Calculated properties

beta-Si₃N₄, Taᵢ defect by DD-RSH-CAM → shortest Ta–N separation, defect charge +4 2.23 Å, shortest Ta–N separation, defect charge +3 2.34 Å, shortest Ta–N separation, defect charge +2 2.37 Å, shortest Ta–N separation, defect charge +1 2.40 Å, shortest Ta–N separation, defect charge 0 2.43 Å, shortest Ta–N separation, defect charge -1 2.46 Å
Al₃YN₄ [#8], Ta_Al defect, ordered-alloy cell, site 2a, N coordination number 4, mean interatomic distance to these N atoms 1.95 Å by DD-RSH-CAM → shortest Ta–N separation, defect charge +2 1.90 Å, magnitude of the Ta displacement from its lattice site for defect charge +2 0.05 Å, shortest Ta–N separation, defect charge +1 1.93 Å, magnitude of the Ta displacement from its lattice site for defect charge +1 0.15 Å, shortest Ta–N separation, defect charge 0 1.93 Å, magnitude of the Ta displacement from its lattice site for defect charge 0 0.24 Å
AlN, Ta_Al defect by HSE06 hybrid DFT → shortest Ta–N separation, defect charge -1 2.06 Å, magnitude of the Ta displacement from its lattice site for defect charge -1 0.26 Å
InN, Taᵢ defect by DD-RSH-CAM (remark: the guest may have taken a host atom's site) → shortest Ta–N separation, defect charge +5 1.94 Å
BN [F-43m], interstitial Ta by HSE06 hybrid DFT → shortest Ta–N separation, defect charge +3 1.83 Å, shortest Ta–B separation, defect charge -1 1.91 Å
GaAl7N8 [Cm], Ta on Ga's site, an ordered alloy by HSE06 hybrid DFT → shortest Ta–N separation, defect charge -1 1.94 Å, magnitude of the Ta displacement from its lattice site for defect charge -1 0.30 Å
Al₇InN₈ [#8], Taᵢ defect, alloy with ordered site occupancies by DD-RSH-CAM (remark: this charge state isn't settled) → shortest Ta–N separation, defect charge +5 1.97 Å, shortest Ta–N separation, defect charge +4 1.89 Å, shortest Ta–N separation, defect charge +3 2.05 Å, shortest Ta–N separation, defect charge +2 2.07 Å, shortest Ta–N separation, defect charge +1 2.03 Å, shortest Ta–N separation, defect charge 0 2.07 Å
Al₇ScN₈ [#8], Ta_Al defect, ordered-alloy cell, site 2a, N coordination number 4, mean interatomic distance to these N atoms 1.91 Å by r2SCAN meta-GGA (remark: this charge state isn't settled) → shortest Ta–N separation, defect charge 0 2.01 Å, magnitude of the Ta displacement from its lattice site for defect charge 0 0.27 Å, shortest Ta–N separation, defect charge -1 1.95 Å, magnitude of the Ta displacement from its lattice site for defect charge -1 0.25 Å